Calculated properties

* ordered Hf$_{0.5}$Ti$_{0.5}$O$_{2}$ (P2$_{1}$2$_{1}$2, no. 18): r2SCAN modulus of rigidity (G) 90 GPa, Young's modulus 238 GPa
* Ca2V3O8 (C2/m): Boltzmann equation in the hybrid HSE06 relative coherence contribution to the lattice thermal conductivity at room temperature (BTE, HSE06) 12.50 %, HSE06 average phonon linewidth-to-frequency ratio at room temperature 4.2 %